Simulation summary

A Si atom (bonded to 3 Si at 2.34 to 2.35 Å; 2.5 Å from the defect's centre; 8.7 Å into the Si from the other interface) at a Si vacancy (charge -1; spin moment 1 μB; 7.6 Å into the Si from the interface) in a stack of SiO2 on silicon(001) strained 1.5% in biaxial tension was studied in HSE (remark: one small model of the interface), where its ground-state IAO charge of Si equals -0.05 e.
Within HSE, a Si atom (bonded to 1 O at 1.65 Å and 2 Si at 2.32 to 2.33 Å; 0.0 Å from the defect's centre; 0.6 Å into the Si from the interface) at a Si dangling bond (backed by two Si and one O) (charge 0; spin moment 1 μB; 0.6 Å into the Si from the interface) in a stack of Si(001)–HfSiO4 interface (remark: one small model of the interface) is found to have a ground-state IAO charge of Si of 0.51 e.
A Si atom (bonded to 4 O at 1.60 to 1.68 Å; 3.9 Å from the defect's centre; 2.6 Å into the amorphous SiO2 from the SiO2/Hf0.5Zr0.5O2 interface nearest the channel's lower face) at interstitial H (charge +1; 2.8 Å into the amorphous SiO2 from the SiO2/Hf0.5Zr0.5O2 interface nearest the channel's lower face) in a stack of Hf0.5Zr0.5O2/SiO2 gate stack on Si(001) was studied in HSE (remark: one small model of the interface), where its ground-state IAO charge of Si equals 1.83 e.